First-principles data

Task: estimate the HSE06 with spin-orbit coupling result for CuI (P4/nmm).
Answer: HSE06 direct–fundamental gap difference including SOC 0.00 eV and HSE06 band gap reduction due to spin-orbit coupling 0.28 eV

Task: estimate the HSE06 with spin-orbit coupling result for ordered Sn0.5Ge0.5Te (P6_3mc).
Answer: HSE06 direct–fundamental gap difference including SOC 0.61 eV and HSE06 band gap reduction due to spin-orbit coupling 0.18 eV

Q: What does HSE06 with spin-orbit coupling give for anti-La2O3-type Mg3Sb2?
A: The HSE06 direct–fundamental gap difference including SOC is 1.20 eV and the HSE06 band gap reduction due to spin-orbit coupling is 0.13 eV.